First-principles data

Formula  Space group  Functional  Magnetic moment per atom [μB/atom]
InGaAs2  P-42c  r²SCAN  0.0
Ca7Cu8NiO16  Pmm2  r²SCAN+U  0.1
CaCu4S3  R-3m  r²SCAN  0.0
Sc6Ta2C7  P4332  r²SCAN  0.0
Ti4Ni3Pd9  Amm2  r²SCAN  0.0
cubic Ag2MoO4  -  r²SCAN+U+rVV10  0.0
Ba2YTcO6  Fm-3m  r²SCAN  0.2
LiAl5Te8  C2  r²SCAN+rVV10  0.0
Sr3Si2As4  C2/c  r²SCAN+rVV10  0.0
WRh  Pmma  GGA-PBEsol  0.0
La4ZrN5  C2/m  r²SCAN  0.0
Al2AsP  I-42d  HSE06+D3  0.0
AgIn5V6O24  P-1  r²SCAN+U  0.0
Y2C2Sb  C2/m  r²SCAN+rVV10  0.0
BeAu2O4  Fddd  r²SCAN+rVV10  0.0
Ca7Mn16BeAs16  Pm  r²SCAN  0.0